Calculated properties

| compound | space group | system | theory | N(E) within ~0.2 eV of EF [states/eV per atom] |
|---|---|---|---|---|
| Al₃Cu₅ | P2/m, no. 10 | on the lattice of Ni3Cu5 | LDA | 0.212 |